Calculated properties

Cl-substituted a-HfO2 that started with 6.7 OH per nm², with 3.3 Cl per nm² replacing OH, recoil ejection of HfCl2 from the surface, HfCl2 (bridging ligands included) given a 19.18 eV kick normal to and out of the surface, 5 Hf-O and 2 Cl-Hf bonds to the surface, Hf lying 3.39 Å below the top atom, 1.19 nm² lateral cell, 0 K, one MD run by r2SCAN molecular dynamics (remark: may be off, as the trajectory didn't conserve energy well; a learned potential made the glass) => off-normal angle of the HfCl2(OH)2 trajectory as it gets clear of the surface 49 degrees, E∥ of HfCl2(OH)2 as it clears the surface 0.57 eV, internal kinetic energy E_kin,int of HfCl2(OH)2 on clearing the surface 2.89 eV, total kinetic energy of the slab atoms at the moment the HfCl2(OH)2 comes clear 3.40 eV, largest substrate-atom displacement u_max at the instant the emitted HfCl2(OH)2 gets clear 3.81 Å
amorphous oxide of In and Ga in the atomic ratio 2:1, 108 O atoms, quenched sample no. 3, free of defects by LAK on r2SCAN geometries (remark: such values missed their lab check; a learned potential made the glass) => average absolute nuclear quadrupole coupling constant C_Q of ¹⁷O across all sites 3.34 MHz, site-averaged magnitude of the ¹⁷O NMR quadrupolar coupling C_Q (52 sites with 3 metal atoms in the first coordination shell) 4.44 MHz, site-averaged magnitude of the ¹⁷O NMR quadrupolar coupling C_Q (54 sites with 4 metal atoms in the first coordination shell) 2.34 MHz
the reaction SiH2I2* → SiH2I* + I* on Si-terminated Mo3Si(110) precovered with 5.9 I per nm², 1.35 nm² cell by optB88-vdW//rev-vdW-DF2 (remark: the same calculation in rev-vdW-DF2 missed its lab check on clean surfaces' barriers; only an estimate, as no saddle converged) => ETS − EIS, with the adsorbed reactant as initial state 1.78 eV, reverse activation barrier from the separately adsorbed products 0.41 eV
bare α-Al2O3(1-102) slab, etch step (*F)2(*O)(*OH)2AlF → the surface without it + AlF3(g) (AlF3 leaving; once the site has reacted with 3 HF), cell area 1.22 nm² by HSE06-D3(BJ)//r2SCAN+rVV10 (remark: not checked against measurements; it's only for a move to another site; the saddle may be that of another motion) => activation energy 1.88 eV, reverse barrier from an intermediate 2.20 eV
gas-phase dissociative ionization e⁻ + MnCp(CO)2(N2) → MnCp(CO)(N2)⁺ + CO + 2 e⁻ by r2SCAN-D4//ωB97X-D3(BJ) (remark: a ground state's spin is unsure) => thermochemical threshold Eth(0 K) 9.30 eV
bare Ru(0001), band of the symmetric C-H stretch of CH3 bonded to three Ru (one mode per cell) at the reacting site after the step OMe* → O* + CH3* (earlier: OMe is adsorbed alone), 1.0 nm² cell by r2SCAN+rVV10 (remark: such values missed their lab check in r2SCAN+rVV10; the product may have lower forms) => harmonic vibrational frequency 2778 1/cm, anharmonic frequency (Morse estimate) 2633 1/cm, harmonic frequency ω of the deuterated analog (D for H) 1992 1/cm
rutile tin dioxide (space group No. 136), zinc-fluorine pair (Zn(Sn)–F(O)), charge 0, spin 1/2, about Cs symmetry, nucleus: Sn with 6 O at 2.01 to 2.08 Å, 4.71 Å from the atom with the most spin by r2SCAN on HSE06 geometries (remark: the isotropic part lacks core polarization) => Fermi contact term of the ¹¹⁹Sn hyperfine interaction 20.5 MHz, A_dip(¹¹⁹Sn) (A∥ = A_iso + 2A_dip) 0.39 MHz
H-terminated Ge(111) (one H per surface Ge atom), etch step (*Ge)GeF3 + H2O(g) → *GeH + GeF3(OH)(g) (H2O breaking the last Ge-Ge back bond; once the site has reacted with 2 HF), cell area 1.25 nm² by HSE06-D3(BJ)//r2SCAN+rVV10 (remark: not checked against measurements; may include the relief of strain in an etched pit) => ΔE (separated reactants → separated products) 0.36 eV, energy of the adsorbed products relative to the separated reactants -0.07 eV, E_des of the gaseous product 0.43 eV
gaseous SiF3(hfac), name: trifluoro(hexafluoroacetylacetonato)silane by G0W0@ωB97X-D3(BJ)//ωB97X-D3(BJ) => electron binding energy of occupied level 13, numbered downward from the highest with degenerate levels taken together 18.1 eV, electron binding energy of occupied level 14, numbered downward from the highest with degenerate levels taken together 18.6 eV, electron binding energy of occupied level 15, numbered downward from the highest with degenerate levels taken together 18.6 eV, electron binding energy of occupied level 16, numbered downward from the highest with degenerate levels taken together 19.6 eV
bare β-Ga2O3(010), C atom (in C4H12NSi; bonded to 3 H and N; 2.3 Å above the adsorbate-free surface's top heavy atom) of reacted SiMe2(NMe2)2 (split into C4H12NSi (on Ga and O) and C2H6N (on Ga)), coverage 0.73 per nm² by r2SCAN ΔSCF on r2SCAN+rVV10 geometries (remark: its lab check passed, but had no case like this; the surface is metastable, as it has a lower form; other products may be lower) => C 1s binding energy (referenced to the vacuum level of the adsorbate-free surface, calibrated to one measured line) 291.32 eV
alpha-quartz silica (space group No. 154), potassium-carbon pair (K(i)–C(O)), net magnetization 1 μB (q = +2), 2 μB (q = +1), metastable geometry for q = +1 by HSE06 hybrid DFT (remark: it has rearranged away from the named sites; a lower electronic state was found; such values missed their lab check) => lattice relaxation energy in charge state +2, starting from the relaxed structure of charge state +1 2.33 eV, lattice relaxation energy in charge state +1, starting from the relaxed structure of charge state +2 4.57 eV
ZnInGaO4 (space group R3m), Na on Ga's site, ordered model, charge -2, no free-carrier scattering, 1e20 defects/cm³, 300 K, relaxation-time approximation by r2SCAN + T-matrix and Boltzmann transport (remark: this method missed its lab check on dopants that give free carriers; the defect's scattering is probably a little low; the real, disordered material conducts heat much less well) => phonon mean free path Λ corresponding to a normalized cumulative thermal conductivity of 50% 190 nm